compound  system  method  remark  result
amorphous indium zinc oxide with an atomic In:Zn ratio of 2:1  In atom (bonded to 4 O and 1 H; to 6 O without the defect; 2.12 Å from the defect) at an O vacancy holding one H (charge +1; as H on metal; the missing O was bonded to 3 In; nearest metals In at 1.8 Å, In at 2.1 Å, In at 3.5 Å, In at 3.6 Å and In at 3.6 Å)  HSE06 on r2SCAN geometries  such values missed their lab check, which had only other elements; a learned potential made the glass; includes a lasting rearrangement of the glass  C_Q(¹¹⁵In) -226 MHz
a-InGaZnO₄ (cooling rate 270 K/ps)  In atom (bonded to 6 O; 2.59 Å from the defect) at an O vacancy holding two H (charge +2; as one H on metal and a hydroxyl; the missing O was bonded to 2 In and 2 Zn; nearest metals Zn at 1.7 Å, Zn at 1.9 Å, In at 2.9 Å, In at 3.4 Å and Ga at 3.5 Å)  r²SCAN  such values missed their lab check, which had only other elements; a learned potential made the glass; includes a lasting rearrangement of the glass  C_Q(¹¹⁵In) -110 MHz; quadrupole asymmetry parameter η 0.67
a-InGaZnO (In:Ga:Zn = 4:2:3)  In atom (bonded to 5 O; to 6 O without the defect; 2.34 Å from the defect) at an O vacancy (charge +2; the missing O was bonded to 2 In and 1 Ga; nearest metals In at 2.3 Å, In at 2.3 Å, Ga at 2.4 Å, Zn at 2.6 Å and Zn at 3.4 Å)  LAK on r2SCAN geometries  such values missed their lab check, which had only other elements; a learned potential made the glass  C_Q(¹¹⁵In) 242 MHz
a-InGaZnO (In:Ga:Zn = 1:4:1)  In atom (bonded to 5 O; to 6 O without the defect; 2.51 Å from the defect) at an O vacancy (charge +2; the missing O was bonded to 1 In and 2 Ga; nearest metals Ga at 2.4 Å, In at 2.5 Å, Ga at 2.9 Å, Ga at 2.9 Å and Ga at 3.3 Å)  HSE06 on r2SCAN geometries  such values missed their lab check, which had only other elements; a learned potential made the glass  C_Q(¹¹⁵In) 228 MHz
a-InGaZnO (In:Ga:Zn = 4:1:1)  In atom (bonded to 5 O; to 6 O without the defect; 2.27 Å from the defect) at an O vacancy (charge 0; the missing O was bonded to 3 In and 1 Ga; nearest metals Ga at 1.5 Å, In at 1.8 Å, In at 2.3 Å, In at 2.8 Å and In at 3.8 Å)  HSE06 on r2SCAN geometries  such values missed their lab check, which had only other elements; a learned potential made the glass  C_Q(¹¹⁵In) -116 MHz
a-InGaZnO (In:Ga:Zn = 2:2:1)  In atom (bonded to 5 O; 2.63 Å from the defect) at interstitial H (charge -1; as a hydroxyl; nearest metals In at 2.6 Å, In at 2.6 Å, In at 2.8 Å, Zn at 3.1 Å and In at 3.2 Å)  HSE06 on r2SCAN geometries  such values missed their lab check, which had only other elements; a learned potential made the glass; metals trap two of the electrons, and in HSE06 such forms are almost never as stable as charge +1; includes a lasting rearrangement of the glass  C_Q(¹¹⁵In) -156 MHz
amorphous indium gallium oxide with an atomic In:Ga ratio of 1:2  In atom (bonded to 5 O; 3.47 Å from the defect) at interstitial H (charge -1; as H on metal; nearest metals Ga at 1.5 Å, In at 3.0 Å, In at 3.0 Å, Ga at 3.1 Å and Ga at 3.2 Å)  LAK on r2SCAN geometries  such values missed their lab check, which had only other elements; a learned potential made the glass; usually not the lowest form at this charge  C_Q(¹¹⁵In) -212 MHz
a-InGaZnO (In:Ga:Zn = 2:1:1)  In atom (bonded to 6 O; 3.92 Å from the defect) at an O vacancy holding one H (charge +1; as H on metal; the missing O was bonded to 3 In and 1 Ga; nearest metals In at 2.0 Å, Ga at 2.0 Å, In at 2.7 Å, In at 3.3 Å and Ga at 3.6 Å)  LAK on r2SCAN geometries  such values missed their lab check, which had only other elements; a learned potential made the glass  C_Q(¹¹⁵In) 202 MHz
amorphous indium zinc oxide with an atomic In:Zn ratio of 5:1  In atom (with a share of the trapped electrons; neighbours O at 2.14, 2.16, 2.20 and 2.34 Å; nearest metal In at 3.08 Å; 3.84 Å from the defect) at interstitial H (charge -1; as a hydroxyl; nearest metals In at 2.7 Å, In at 2.8 Å, In at 2.8 Å, In at 2.8 Å and In at 2.9 Å)  HSE06 on r2SCAN geometries  such values missed their lab check, which had only other elements; a learned potential made the glass; metals trap two of the electrons, and in HSE06 such forms are almost never as stable as charge +1; includes a lasting rearrangement of the glass  C_Q(¹¹⁵In) 163 MHz; quadrupole asymmetry parameter η 0.27
amorphous-phase In₂O₃  In atom (bonded to 5 O; 2.67 Å from the defect) at interstitial H (charge -1; as a hydroxyl; nearest metals In at 2.7 Å, In at 2.7 Å, In at 2.8 Å, In at 3.0 Å and In at 3.1 Å)  LAK on r2SCAN geometries  such values missed their lab check, which had only other elements; a learned potential made the glass; it may ionize in a larger cell; metals trap two of the electrons, and in HSE06 such forms are almost never as stable as charge +1  C_Q(¹¹⁵In) 226 MHz
a-InGaZnO (In:Ga:Zn = 3:1:2)  In atom (neighbours O at 2.15, 2.16, 2.20, 2.26 and 2.27 Å; H at 1.78 Å; nearest metal Ga at 3.13 Å; 1.78 Å from the defect) at interstitial H (charge -1; as H on metal; nearest metals In at 1.8 Å, Zn at 1.8 Å, In at 2.8 Å, Zn at 2.8 Å and Zn at 3.0 Å)  LAK on r2SCAN geometries  such values missed their lab check, which had only other elements; a learned potential made the glass; usually not the lowest form at this charge; includes a lasting rearrangement of the glass  C_Q(¹¹⁵In) -268 MHz; quadrupole asymmetry parameter η 0.46
a-InGaZnO (In:Ga:Zn = 2:3:1)  In atom (with a share of the trapped electrons; neighbours O at 2.13, 2.19, 2.21 and 2.34 Å; nearest metal Ga at 2.72 Å; 2.93 Å from the defect) at interstitial H (charge -1; as a hydroxyl; nearest metals Zn at 2.4 Å, In at 2.5 Å, In at 2.5 Å, In at 2.6 Å and In at 2.9 Å)  LAK on r2SCAN geometries  such values missed their lab check, which had only other elements; a learned potential made the glass; metals trap two of the electrons, and in HSE06 such forms are almost never as stable as charge +1; includes a lasting rearrangement of the glass  C_Q(¹¹⁵In) 237 MHz; quadrupole asymmetry parameter η 0.60
a-InGaZnO (In:Ga:Zn = 5:1:6)  In atom (bonded to 6 O; 2.53 Å from the defect) at interstitial H (charge -1; as a hydroxyl; nearest metals In at 2.2 Å, Zn at 2.4 Å, Zn at 2.5 Å, In at 2.5 Å and In at 2.9 Å)  HSE06 on r2SCAN geometries  such values missed their lab check, which had only other elements; a learned potential made the glass; metals trap two of the electrons, and in HSE06 such forms are almost never as stable as charge +1; includes a lasting rearrangement of the glass  C_Q(¹¹⁵In) -183 MHz
amorphous In-Ga-Zn oxide (In:Ga:Zn = 1:1:4)  In atom (with a share of the trapped electrons; neighbours O at 2.14, 2.15, 2.30 and 2.46 Å; nearest metal In at 2.79 Å; 4.9 Å from the defect) at interstitial H (charge -1; as a hydroxyl; nearest metals In at 2.5 Å, Zn at 2.7 Å, Zn at 2.7 Å, Zn at 2.7 Å and Zn at 2.7 Å)  LAK on r2SCAN geometries  such values missed their lab check, which had only other elements; a learned potential made the glass; metals trap two of the electrons, and in HSE06 such forms are almost never as stable as charge +1; includes a lasting rearrangement of the glass  C_Q(¹¹⁵In) 454 MHz; quadrupole asymmetry parameter η 0.77
amorphous indium gallium oxide with an atomic In:Ga ratio of 3:1  In atom (bonded to 5 O; to 6 O without the defect; 3.61 Å from the defect) at interstitial H (charge -1; as H on metal; nearest metals In at 1.8 Å, In at 2.0 Å, Ga at 2.4 Å, In at 2.9 Å and In at 3.5 Å)  LAK on r2SCAN geometries  such values missed their lab check, which had only other elements; a learned potential made the glass; usually not the lowest form at this charge; includes a lasting rearrangement of the glass  C_Q(¹¹⁵In) -226 MHz
amorphous indium gallium oxide with an atomic In:Ga ratio of 2:1  In atom (bonded to 5 O; to 6 O without the defect; 3.67 Å from the defect) at an O vacancy (charge +2; the missing O was bonded to 1 In and 2 Ga; nearest metals Ga at 2.1 Å, In at 2.4 Å, Ga at 2.6 Å, In at 3.3 Å and In at 3.3 Å)  HSE06 on r2SCAN geometries  such values missed their lab check, which had only other elements; a learned potential made the glass  C_Q(¹¹⁵In) 316 MHz
amorphous indium gallium oxide with an atomic In:Ga ratio of 1:1  In atom (bonded to 6 O at 2.10 to 2.40 Å), pristine, quenched model 4  HSE06 on r2SCAN geometries  such values missed their lab check, which had only other elements; a learned potential made the glass  C_Q(¹¹⁵In) 167 MHz
a-InGaZnO (In:Ga:Zn = 2:1:3)  In atom (bonded to 5 O; 2.71 Å from the defect) at interstitial H (charge +1; as a hydroxyl; nearest metals Zn at 2.4 Å, Zn at 2.4 Å, In at 2.7 Å, In at 2.8 Å and In at 2.8 Å)  r²SCAN  such values missed their lab check, which had only other elements; a learned potential made the glass  C_Q(¹¹⁵In) 83 MHz; quadrupole asymmetry parameter η 0.64
amorphous In-Ga-Zn oxide (In:Ga:Zn = 5:1:3)  In atom (bonded to 6 O and 1 H; to 5 O without the defect; 2.06 Å from the defect) at interstitial H (charge -1; as H on metal; nearest metals In at 1.9 Å, In at 2.1 Å, Ga at 2.2 Å, Zn at 3.0 Å and Zn at 3.1 Å)  HSE06 on r2SCAN geometries  such values missed their lab check, which had only other elements; a learned potential made the glass; usually not the lowest form at this charge  C_Q(¹¹⁵In) -171 MHz
a-InGaZnO (In:Ga:Zn = 1:3:6)  In atom (bonded to 5 O; 3.83 Å from the defect) at an O vacancy (charge 0; the missing O was bonded to 2 Ga and 1 Zn; nearest metals Ga at 1.3 Å, Ga at 1.3 Å, Zn at 3.0 Å, Zn at 3.0 Å and Zn at 3.5 Å)  r²SCAN  such values missed their lab check, which had only other elements; a learned potential made the glass; includes a lasting rearrangement of the glass  C_Q(¹¹⁵In) 184 MHz; quadrupole asymmetry parameter η 0.71
a-InGaZnO (In:Ga:Zn = 2:1:2)  In atom (bonded to 6 O; to 5 O without the defect; 3.90 Å from the defect) at an O vacancy holding two H (charge 0; as two H on metals; the missing O was bonded to 2 In, 1 Ga and 1 Zn; nearest metals Zn at 1.9 Å, In at 2.2 Å, Ga at 2.3 Å, In at 2.6 Å and Zn at 3.1 Å)  r²SCAN  such values missed their lab check, which had only other elements; a learned potential made the glass; includes a lasting rearrangement of the glass  C_Q(¹¹⁵In) 201 MHz; quadrupole asymmetry parameter η 0.86
amorphous In-Zn oxide (In:Zn = 1:2)  In atom (bonded to 6 O; 2.79 Å from the defect) at interstitial H (charge +1; as a hydroxyl; nearest metals Zn at 2.4 Å, Zn at 2.6 Å, Zn at 2.6 Å, In at 2.7 Å and Zn at 2.8 Å)  r²SCAN  such values missed their lab check, which had only other elements; a learned potential made the glass  C_Q(¹¹⁵In) -304 MHz; quadrupole asymmetry parameter η 0.75
a-InGaZnO (In:Ga:Zn = 3:1:1)  In atom (bonded to 5 O; 2.61 Å from the defect) at an O vacancy holding two H (charge +2; as one H on metal and a hydroxyl; the missing O was bonded to 3 In and 1 Ga; nearest metals Ga at 1.7 Å, In at 2.3 Å, In at 2.6 Å, In at 2.9 Å and In at 3.3 Å)  HSE06 on r2SCAN geometries  such values missed their lab check, which had only other elements; a learned potential made the glass  C_Q(¹¹⁵In) -308 MHz
amorphous indium zinc oxide with an atomic In:Zn ratio of 1:1  In atom (bonded to 6 O; 2.61 Å from the defect) at interstitial H (charge +1; as a hydroxyl; nearest metals Zn at 2.5 Å, In at 2.6 Å, In at 2.6 Å, Zn at 2.6 Å and Zn at 2.9 Å)  HSE06 on r2SCAN geometries  such values missed their lab check, which had only other elements; a learned potential made the glass; includes a lasting rearrangement of the glass  C_Q(¹¹⁵In) -191 MHz
amorphous indium gallium oxide with an atomic In:Ga ratio of 1:5  In atom (bonded to 6 O; 3.26 Å from the defect) at interstitial H (charge +1; as a hydroxyl; nearest metals Ga at 2.3 Å, Ga at 2.4 Å, Ga at 2.5 Å, In at 3.1 Å and In at 3.2 Å)  LAK on r2SCAN geometries  such values missed their lab check, which had only other elements; a learned potential made the glass  C_Q(¹¹⁵In) 75 MHz